According to r²SCAN+rVV10, Ba2MnTeSe2 [Pnma] has a maximum phonon wavenumber of 239 cm-1, a DOS-weighted average phonon frequency ωav of 111 cm-1, a Debye temperature from the first moment of the phonon density of states of 214 K, a width of the largest phonon bandgap of 34 cm-1, a zero-point energy (ZPE) of 20.7 meV per atom and a mass-specific isochoric heat capacity at 298 K of 0.236 J g⁻¹ K⁻¹.